Simulation summary

Q: What does transition-state theory on HSE06-D3(BJ)//r²SCAN+rVV10 give for (cyclopentadienyl)indium adsorbed on a full inhibitor layer of (dimethylamino)trimethylsilane (bound by SiMe3(NMe2) + H* → SiC3H9* + C2H7N; 2.8 per nm²) on amorphous SiO2 surface bearing 4.1 OH groups per nm² (cell footprint 1.45 nm², gas pressure set to 10 Pa) (remark: not checked against measurements; one patch of a glass that a learned potential made; the slab has a lower form; with estimated vibrations)?
A: The log10 θ_mol,eq (fractional, non-reactive) at 250 °C is -8.3.